Calculated properties

We ran r²SCAN-D4//ωB97X-D3(BJ) on the gas-phase dissociative ionization e⁻ + SnCl2I2 → SnCl2I⁺ + I + 2 e⁻ (remark: not checked against measurements) and found that its thermochemical threshold energy at 0 K is 10.64 eV.
We ran PBE0-D3(BJ)//ωB97X-D3(BJ) on the gas-phase EI fragmentation pathway IrO(OH)$_{2}$ + e⁻ → Ir(OH)$_{2}$ + O⁺ + 2e⁻ (remark: not checked against measurements; includes a large, rough spin-orbit shift; a ground state's spin is unsure) and found that its thermochemical threshold energy at 0 K is 18.64 eV.
When the gas-phase EI fragmentation CF$_{3}$COOH + e⁻ → [CF$_{2}$C(O)OH]⁺ + F + 2e⁻ (parent molecule: trifluoroacetic acid) is calculated with B2GP-PLYP-D3(BJ)//ωB97X-D3(BJ) (remark: this method's mean absolute error is over its lab check's limit), the thermochemical threshold energy at 0 K is 13.85 eV.
When the gas-phase dissociative ionization e⁻ + GaCl(NMe2) → Ga(NMe2)⁺ + Cl + 2 e⁻ is calculated with PBE0-D3(BJ)//ωB97X-D3(BJ) (remark: not checked against measurements), the thermochemical threshold energy at 0 K is 9.83 eV.
When the gas-phase dissociative ionization e⁻ + InF(NH2)2 → In(NH2)2⁺ + F + 2 e⁻ is calculated with PBE0-D3(BJ)//ωB97X-D3(BJ) (remark: not checked against measurements), the thermochemical threshold energy at 0 K is 11.38 eV.
We ran PBE0-D3(BJ)//ωB97X-D3(BJ) on the gas-phase dissociative ionization e⁻ + Si(NMe2)3(OMe) → Si(NMe2)2(OMe) + NMe2⁺ + 2 e⁻ (remark: not checked against measurements; a ground state's spin is unsure; the ion is taken intact, though it has a lower isomer) and found that its thermochemical threshold energy at 0 K is 12.74 eV.
When electron ionization of gaseous CF with loss of a neutral fluorine atom to leave C⁺ + 2e⁻ is calculated with PBE0-D3(BJ)//ωB97X-D3(BJ) (remark: not checked against measurements), the thermochemical threshold energy at 0 K is 17.25 eV.
When the formation of [GaCl$_{2}$]⁻ together with rearranged [NC$_{4}$H$_{8}$]⁺ by electron impact on GaCl$_{2}$(NC$_{4}$H$_{8}$)(g) (ligand: pyrrolidino) is calculated with ωB97M-V//ωB97X-D3(BJ) (remark: not checked against measurements), the thermochemical threshold energy at 0 K is 5.15 eV.
When the reaction SiH(NCO)(g) + e⁻ → SiH⁺(g) + NCO⁻(g) + e⁻ is calculated with B2GP-PLYP-D3(BJ)//ωB97X-D3(BJ) (remark: not checked against measurements), the thermochemical threshold energy at 0 K is 9.06 eV.
When the dipolar dissociation (DD) channel e⁻ + SnHBr$_{2}$ → H⁻ + [SnBr$_{2}$]⁺ + e⁻ (gas phase) is calculated with CCSD(T)//ωB97X-D3(BJ) (remark: not checked against measurements), the thermochemical threshold energy at 0 K is 9.87 eV.
When the gas-phase ion-pair formation e⁻ + SiMe2(iBu) → SiMe2⁻ + iBu⁺ (rearranged) + e⁻ is calculated with PBE0-D3(BJ)//ωB97X-D3(BJ) (remark: not checked against measurements), the thermochemical threshold energy at 0 K is 8.58 eV.
We ran PBE0-D3(BJ)//ωB97X-D3(BJ) on dissociative electron ionisation of isolated SnOI$_{2}$ to SnI$_{2}$⁺ + O + 2e⁻ (cation rearranged) (remark: not checked against measurements) and found that its thermochemical threshold energy at 0 K is 11.05 eV.